First-principles data

r2SCAN+rVV10 run on clean palladium (111) surface, reaction CoCp(CO)2 → Co(C5H5)(CO)* + CO* (dissociative adsorption), lateral cell area of 1.05 nm² (remark: r2SCAN+rVV10's magnetism here may be an artefact) finished: transition-state interatomic distance of the Co–C bond broken in the reaction = 2.28 Å, lower bound on ν_imag at the transition state = 280 cm^-1